DFT results

At the GGA-PBEsol level, YAl4N5 in C2/m shows a formation energy of -1.29 eV/atom.
According to r²SCAN, cubic KBi₂ in Fd3̄m has a formation energy of -0.33 eV/atom.
Measurements on MoN (phase not stated) find a formation enthalpy of -70 kJ/mol, or -0.363 eV/atom. According to PET-OMAD-S (machine-learned potential), monoclinic molybdenum mononitride in C2/m (remark: doubtful: it includes the strain energy of another functional's geometry) has a formation energy of -0.35 eV/atom.
According to LDA, SbInSe2Te in R3m has a formation energy of -0.28 eV/atom.
According to PET-OMAD-S (machine-learned potential), Cs2ClBr in P4/mmm has a formation energy of -1.94 eV/atom.
At the WC level, cubic CCTO in Im3̄ (remark: doubtful: it includes the strain energy of another functional's geometry) shows a formation energy of -2.46 eV/atom.
At the PBE+U level, rhombohedral MgGd₂Pt₉ in R3m shows a formation energy of -0.78 eV/atom.
According to rVV10, trigonal Sn₂Ga₂Te₅ in P3̄m1 has a formation energy of -0.20 eV/atom.
According to GGA-PBEsol, hexagonal TiSiC₂ in P6₃mc (remark: doubtful: it includes the strain energy of another functional's geometry) has a formation energy of -0.09 eV/atom.
At the SevenNet-0 (machine-learned potential) level, tetragonal SnSrHf₂O₆ in P4/mmm shows a formation energy of -2.94 eV/atom.
At the PET-MAD-S 1.6 (machine-learned potential) level, trigonal Zn₂HgSTe₂ in P3m1 shows a formation energy of -0.46 eV/atom.
At the r²SCAN level, orthorhombic Cd₂SbVAs₄ in Pmm2 shows a formation energy of -0.04 eV/atom.
At the PET-OMAD-S (machine-learned potential) level, Ta6CN2 in P312 shows a formation energy of -0.96 eV/atom.
According to r²SCAN+rVV10, trigonal Sb₂AlP₃ in P3m1 (remark: doubtful: it includes the strain energy of another functional's geometry) has a formation energy of 0.02 eV/atom.
At the GGA-PBEsol level, cubic TaMoW₂ in F4̄3m shows a formation energy of -0.11 eV/atom.
At the PBE+U level, orthorhombic Co₆OF₁₁ in Amm2 shows a formation energy of -2.25 eV/atom.
Experiment gives AuIn (phase not stated) a formation enthalpy of -10.8 kcal/mol, or -0.234 eV/atom (298.15 K). According to GGA-PBE, AuIn in Pm-3m has a formation energy of -0.10 eV/atom.
According to revPBE, Li2PbGeTe4 in I-4 (remark: doubtful: it includes the strain energy of another functional's geometry) has a formation energy of -0.44 eV/atom.
At the GGA-PBEsol level, NiFe in P-6m2 (remark: doubtful) shows a formation energy of 0.01 eV/atom.
According to PET-MAD-S 1.6+D3(BJ) (machine-learned potential), HgCdSeTe in R3m has a formation energy of -0.43 eV/atom.
At the GGA-PBEsol level, rhombohedral CuAgBr₂ in R3m shows a formation energy of -0.34 eV/atom.
According to GGA-PBEsol, TiSiN2O in Cc has a formation energy of -1.80 eV/atom.
According to PET-MAD-S 1.6 (machine-learned potential), monoclinic GeSi₃C₄ in Cm has a formation energy of -0.15 eV/atom.
At the r²SCAN level, monoclinic TaPtS₄ in P2/m (remark: doubtful: it includes the strain energy of another functional's geometry) shows a formation energy of -0.69 eV/atom.